DFT results

MACE-MPA-0 (machine-learned potential) predicts that monoclinic ScAlTa2O8 [P2, #3] has an incompressibility of 189 GPa. PBEsol predicts that tetragonal Cs2GeI4 [I4/mmm, #139] has an incompressibility of 14 GPa. SevenNet-l3i5 (machine-learned potential) gives cubic Ba2UCoS6 [Fm-3m, #225] an incompressibility of 62 GPa. LDA predicts that NaCl-type InTe has an incompressibility of 54 GPa. In experiments on it, the bulk modulus is 69.7 GPa (6-coordinate).